Computed values

Compound & System & Theory & Remark & Result \\
\hline
amorphous oxide of In and Ga in the atomic ratio 2:1 & O atom (neighbours Ga at 1.89 Å (which has 4 O), Ga at 1.93 Å (4 O), In at 2.17 Å (5 O), In at 2.56 Å (5 O); 1.69 Å from the defect) at an O vacancy (charge +2; the missing O was bonded to 3 In and 1 Ga; nearest metals In at 2.1 Å, Ga at 2.1 Å, In at 2.4 Å, In at 2.7 Å and Ga at 3.1 Å) & r²SCAN & such values missed their lab check; a learned potential made the glass & oxygen-17 quadrupolar coupling C_Q 3.34 MHz; η$_{Q}$ 0.32 \\
amorphous InGaZnO4 (cooled at 3 K/ps) & O atom (bonded to 1 In, 1 Ga and 1 Zn; to 2 In and 1 Ga without the defect; 3.49 Å from the defect) at interstitial H (charge +1; as a hydroxyl; nearest metals Zn at 2.5 Å, In at 2.6 Å, Ga at 2.9 Å, Zn at 2.9 Å and Zn at 3.1 Å) & r²SCAN & such values missed their lab check; a learned potential made the glass; includes a lasting rearrangement of the glass & oxygen-17 quadrupolar coupling C_Q -4.51 MHz; η$_{Q}$ 0.85 \\
amorphous In-Ga-Zn oxide (In:Ga:Zn = 1:1:4) & O atom (bonded to 4 Zn; 2.66 Å from the defect) at an O vacancy holding one H (charge -1; as H on metal; the missing O was bonded to 4 Zn; nearest metals Zn at 1.9 Å, Zn at 2.1 Å, Zn at 2.1 Å, Zn at 2.8 Å and Zn at 3.0 Å) & LAK on r²SCAN geometries & such values missed their lab check; a learned potential made the glass; it may ionize in a larger cell; metals trap two of the electrons, and in HSE06 such forms are almost never as stable as charge +1 & oxygen-17 quadrupolar coupling C_Q -3.54 MHz \\
amorphous In-Ga-Zn oxide (In:Ga:Zn = 10:1:1) & O atom (bonded to 2 In and 1 Ga; 3.60 Å from the defect) at interstitial H (charge +1; as a hydroxyl; nearest metals Zn at 2.4 Å, In at 2.6 Å, Ga at 2.6 Å, In at 2.7 Å and In at 2.8 Å) & HSE06 on r²SCAN geometries & such values missed their lab check; a learned potential made the glass & oxygen-17 quadrupolar coupling C_Q 2.70 MHz \\
amorphous In-Ga oxide (In:Ga = 3:1) & O atom (bonded to 3 In at 2.13 to 2.20 Å), defect-free, quenched sample 4 & r²SCAN with semicore states & such values missed their lab check; a learned potential made the glass & oxygen-17 quadrupolar coupling C_Q -3.48 MHz \\
amorphous multicomponent oxide with In, Ga and Zn cations in a mole ratio of 3:1:1 & O atom (bonded to 3 In at 2.05 to 2.14 Å), pristine structure from quench run 3 & LAK on r²SCAN geometries & such values missed their lab check; a learned potential made the glass & oxygen-17 quadrupolar coupling C_Q 4.33 MHz \\
amorphous In-Ga-Zn oxide (In:Ga:Zn = 4:2:3) & O atom (bonded to 1 In and 2 Ga; 2.85 Å from the defect) at interstitial H (charge -1; as a hydroxyl; nearest metals Zn at 2.3 Å, Ga at 2.5 Å, Zn at 2.6 Å, In at 2.8 Å and Zn at 2.9 Å) & HSE06 on r²SCAN geometries & such values missed their lab check; a learned potential made the glass; it may ionize in a larger cell; metals trap two of the electrons, and in HSE06 such forms are almost never as stable as charge +1; includes a lasting rearrangement of the glass & oxygen-17 quadrupolar coupling C_Q 6.24 MHz \\
amorphous oxide of Ga and Zn in the atomic ratio 1:1 & O atom (bonded to 2 Ga and 2 Zn; to 2 Ga and 1 Zn without the defect; 3.07 Å from the defect) at an O vacancy (charge +2; the missing O was bonded to 2 Ga and 1 Zn; nearest metals Ga at 1.9 Å, Ga at 2.0 Å, Zn at 2.2 Å, Zn at 3.1 Å and Ga at 3.2 Å) & r²SCAN & such values missed their lab check; a learned potential made the glass & oxygen-17 quadrupolar coupling C_Q 3.06 MHz; η$_{Q}$ 0.73 \\
amorphous Ga2O3 & O atom (bonded to 3 Ga; 2.46 Å from the defect) at an O vacancy holding one H (charge -1; as H on metal; the missing O was bonded to 4 Ga; nearest metals Ga at 1.9 Å, Ga at 2.1 Å, Ga at 2.2 Å, Ga at 2.3 Å and Ga at 3.2 Å) & LAK on r²SCAN geometries & such values missed their lab check; a learned potential made the glass; metals trap two of the electrons, and in HSE06 such forms are almost never as stable as charge +1 & oxygen-17 quadrupolar coupling C_Q 5.86 MHz \\
amorphous In-Ga-Zn oxide (In:Ga:Zn = 2:1:1) & O atom (bonded to 3 In; 3.24 Å from the defect) at an O vacancy (charge +2; the missing O was bonded to 2 In and 1 Ga; nearest metals In at 2.3 Å, Ga at 2.4 Å, In at 2.4 Å, In at 2.7 Å and Ga at 3.5 Å) & r²SCAN & such values missed their lab check; a learned potential made the glass; includes a lasting rearrangement of the glass & oxygen-17 quadrupolar coupling C_Q 3.57 MHz; η$_{Q}$ 0.14 \\
amorphous multicomponent oxide with In, Ga and Zn cations in a mole ratio of 1:3:6 & O atom (bonded to 1 Ga and 2 Zn; to 1 Ga and 3 Zn without the defect; 3.75 Å from the defect) at an O vacancy holding two H (charge 0; as two H on metals; the missing O was bonded to 1 Ga and 3 Zn; nearest metals Zn at 2.0 Å, Zn at 2.1 Å, Ga at 2.6 Å, Zn at 2.8 Å and Zn at 3.3 Å) & LAK on r²SCAN geometries & such values missed their lab check; a learned potential made the glass & oxygen-17 quadrupolar coupling C_Q 4.79 MHz \\
amorphous oxide of In and Zn in the atomic ratio 1:1 & O atom (bonded to 2 In and 2 Zn; 3.11 Å from the defect) at an O vacancy (charge +2; the missing O was bonded to 1 In and 3 Zn; nearest metals Zn at 1.9 Å, In at 2.1 Å, Zn at 2.2 Å, Zn at 3.1 Å and Zn at 3.2 Å) & r²SCAN & such values missed their lab check; a learned potential made the glass & oxygen-17 quadrupolar coupling C_Q -3.14 MHz; η$_{Q}$ 0.36 \\
amorphous oxide of In and Zn in the atomic ratio 5:1 & O atom (bonded to 4 In at 2.14 to 2.32 Å), pristine structure from quench run 1 & LAK on r²SCAN geometries & such values missed their lab check; a learned potential made the glass & oxygen-17 quadrupolar coupling C_Q -1.74 MHz \\
amorphous In-Ga-Zn oxide (In:Ga:Zn = 1:3:2) & O atom (bonded to 2 Ga and 1 Zn; 2.75 Å from the defect) at an O vacancy holding one H (charge -1; as H on metal; the missing O was bonded to 1 In, 1 Ga and 2 Zn; nearest metals Ga at 1.5 Å, Zn at 1.9 Å, Zn at 2.6 Å, In at 2.7 Å and Ga at 3.6 Å) & r²SCAN & such values missed their lab check; a learned potential made the glass; it may ionize in a larger cell; metals trap two of the electrons, and in HSE06 such forms are almost never as stable as charge +1; the sign means little, as η is near 1 & oxygen-17 quadrupolar coupling C_Q 4.38 MHz; η$_{Q}$ 0.96 \\
amorphous oxide of In and Zn in the atomic ratio 1:3 & O atom (bonded to 4 Zn; 2.66 Å from the defect) at interstitial H (charge -1; as H on metal; nearest metals Zn at 1.7 Å, In at 1.9 Å, Zn at 2.6 Å, Zn at 2.8 Å and Zn at 3.2 Å) & LAK on r²SCAN geometries & such values missed their lab check; a learned potential made the glass; usually not the lowest form at this charge & oxygen-17 quadrupolar coupling C_Q 3.05 MHz \\
amorphous multicomponent oxide with In, Ga and Zn cations in a mole ratio of 2:1:3 & O atom (bonded to 1 In, 1 Ga and 2 Zn; 3.76 Å from the defect) at interstitial H (charge -1; as a hydroxyl; nearest metals Zn at 2.4 Å, Zn at 2.6 Å, In at 2.7 Å, In at 2.7 Å and Zn at 2.8 Å) & HSE06 on r²SCAN geometries & such values missed their lab check; a learned potential made the glass; it may ionize in a larger cell; metals trap two of the electrons, and in HSE06 such forms are almost never as stable as charge +1; includes a lasting rearrangement of the glass & oxygen-17 quadrupolar coupling C_Q -2.63 MHz \\
amorphous In-Ga-Zn oxide (In:Ga:Zn = 2:1:2) & O atom (bonded to 2 Ga and 1 Zn at 1.81 to 2.01 Å), defect-free, quenched sample 1 & HSE06 on r²SCAN geometries & such values missed their lab check; a learned potential made the glass & oxygen-17 quadrupolar coupling C_Q -5.06 MHz \\
amorphous multicomponent oxide with In, Ga and Zn cations in a mole ratio of 1:2:1 & O atom (bonded to 2 In, 1 Ga and 1 Zn; 2.99 Å from the defect) at an O vacancy holding two H (charge +2; as one H on metal and a hydroxyl; the missing O was bonded to 2 In, 1 Ga and 1 Zn; nearest metals Zn at 2.0 Å, Ga at 2.1 Å, In at 2.5 Å, In at 2.9 Å and Ga at 3.2 Å) & HSE06 on r²SCAN geometries & such values missed their lab check; a learned potential made the glass & oxygen-17 quadrupolar coupling C_Q 2.23 MHz \\
amorphous In-Ga-Zn oxide (In:Ga:Zn = 1:4:1) & O atom (bonded to 1 In and 3 Ga; 2.82 Å from the defect) at an O vacancy holding two H (charge 0; as two H on metals; the missing O was bonded to 1 In and 2 Ga; nearest metals Ga at 2.1 Å, Ga at 2.4 Å, In at 2.5 Å, Ga at 2.9 Å and Ga at 3.3 Å) & LAK on r²SCAN geometries & such values missed their lab check; a learned potential made the glass; the sign means little, as η is near 1 & oxygen-17 quadrupolar coupling C_Q 2.44 MHz \\
amorphous In-Ga-Zn oxide (In:Ga:Zn = 3:1:2) & O atom (neighbours Zn at 2.03 Å (which has 4 O), In at 2.12 Å (6 O), In at 2.14 Å (5 O), Zn at 2.23 Å (4 O); 3.64 Å from the defect) at an O vacancy holding two H (charge 0; as two H on metals; the missing O was bonded to 2 In, 1 Ga and 1 Zn; nearest metals In at 2.1 Å, In at 2.1 Å, Ga at 2.3 Å, Zn at 2.8 Å and Ga at 3.3 Å) & HSE06 on r²SCAN geometries & such values missed their lab check; a learned potential made the glass; includes a lasting rearrangement of the glass & oxygen-17 quadrupolar coupling C_Q 2.73 MHz; η$_{Q}$ 0.49 \\
amorphous multicomponent oxide with In, Ga and Zn cations in a mole ratio of 2:2:1 & O atom (bonded to 2 Ga and 1 Zn; 3.91 Å from the defect) at interstitial H (charge +1; as a hydroxyl; nearest metals Zn at 2.3 Å, In at 2.5 Å, Zn at 2.6 Å, In at 2.6 Å and In at 2.8 Å) & LAK on r²SCAN geometries & such values missed their lab check; a learned potential made the glass & oxygen-17 quadrupolar coupling C_Q 5.72 MHz \\